Calculated properties

* ordered Cd₀.₅Hg₀.₅Te (112̄0) (#160), t_film = 9.2 Å: GGA-PBEsol average nearest-neighbour interatomic distance 2.767 angstrom, vertical distance between the film's topmost and bottommost nuclei 7.442 angstrom, minimum atomic pair distance r_min 2.759 angstrom
* Al₃As₂P (010) (#44), t_film = 12.0 Å: GGA-PBE average nearest-neighbour interatomic distance 2.408 angstrom, vertical distance between the film's topmost and bottommost nuclei 10.45 angstrom, minimum atomic pair distance r_min 2.354 angstrom
* GaLaO₃, thin film exposing the (100) face, ~8 Å thick, outermost O replaced by S: GGA-PBEsol average nearest-neighbour interatomic distance 2.077 angstrom, vertical height h between the lowest and highest atoms 8.849 angstrom, distance from a substituted site to the nearest host atom in the film 2.238 angstrom
* NiSi (Pmmn), (110) surface, 11.0 Å film: GGA-PBEsol average nearest-neighbour interatomic distance 2.308 angstrom, vertical distance between the film's topmost and bottommost nuclei 8.898 angstrom, minimum atomic pair distance r_min 2.276 angstrom
* GeNiSiTi (100) (#31), t_film = 3.8 Å: r²SCAN average nearest-neighbour interatomic distance 2.403 angstrom, vertical distance between the film's topmost and bottommost nuclei 2.426 angstrom, minimum atomic pair distance r_min 2.322 angstrom
* Ba₂Ge (010) (#62), t_film = 10.9 Å: GGA-PBE average nearest-neighbour interatomic distance 3.294 angstrom, vertical distance between the film's topmost and bottommost nuclei 9.054 angstrom, minimum atomic pair distance r_min 3.248 angstrom
* InLi₅Tl (112̄0) (#160), t_film = 4.6 Å: DFT-LDA average nearest-neighbour interatomic distance 2.716 angstrom, vertical distance between the film's topmost and bottommost nuclei 2.767 angstrom, minimum atomic pair distance r_min 2.686 angstrom
* ordered SrHf₀.₅Ti₀.₅O₃ (100) (#87), t_film = 8.3 Å: DFT-LDA average nearest-neighbour interatomic distance 2.022 angstrom, vertical distance between the film's topmost and bottommost nuclei 7.519 angstrom, minimum atomic pair distance r_min 1.752 angstrom
* AlO₆ScY₂, thin film exposing the (112̄0) face, ~8 Å thick, outermost O replaced by Se: GGA-PBEsol average nearest-neighbour interatomic distance 2.046 angstrom, vertical height h between the lowest and highest atoms 8.833 angstrom, distance from a substituted site to the nearest host atom in the film 2.400 angstrom
* BGaO₂S (010) (#46), t_film = 9.0 Å: GGA-PBEsol average nearest-neighbour interatomic distance 1.651 angstrom, vertical distance between the film's topmost and bottommost nuclei 7.706 angstrom, minimum atomic pair distance r_min 1.360 angstrom
* NiFe (R-3m), (11-20) surface, 6.3 Å film: GGA-PBE average nearest-neighbour interatomic distance 2.438 angstrom, vertical distance between the film's topmost and bottommost nuclei 4.966 angstrom, minimum atomic pair distance r_min 2.389 angstrom
* CoAl2 (P2/m), (001) surface, 6.3 Å film: GGA-PBE average nearest-neighbour interatomic distance 2.524 angstrom, vertical distance between the film's topmost and bottommost nuclei 4.772 angstrom, minimum atomic pair distance r_min 2.443 angstrom